DFT results

TaW₂ [Fmmm, orthorhombic], (001) surface plane, t_film = 6.8 Å
functional: GGA-PBEsol
surface formation energy: 3.62 J/m2

L10 NiFe [P4/mmm], (110) surface, 7.0 Å film
functional: SevenNet-l3i5 (machine-learned potential)
surface formation energy: 2.15 J/m2

half-Heusler ScAuSn, (110) surface plane, t_film = 9.1 Å
functional: vdW-DF-C09
remark: doubtful: it includes the strain energy of another functional's geometry
surface formation energy: 1.65 J/m2

MgGdGa [P6̄2m, hexagonal], (101̄0) surface plane, t_film = 18.8 Å
functional: GGA-PBEsol
surface formation energy: 1.34 J/m2

Ta₂V [I4/mmm, tetragonal], (110) surface plane, t_film = 11.2 Å
functional: GGA-PBEsol
surface formation energy: 2.59 J/m2

TiSiC₂ [P3m1, trigonal], (112̄0) surface plane, t_film = 8.1 Å
functional: GGA-PBE
remark: doubtful: it includes the strain energy of another functional's geometry
surface formation energy: 1.92 J/m2

Ba₂HfO₄ [I4/mmm, tetragonal], (001) surface plane, t_film = 13.6 Å
functional: SevenNet-l3i5+D3(BJ) (machine-learned potential)
surface formation energy: 0.70 J/m2

FeSi-type rhenium monosilicide, (001) surface plane, t_film = 7.1 Å
functional: GGA-PBE
remark: doubtful: it includes the strain energy of another functional's geometry
surface formation energy: 2.48 J/m2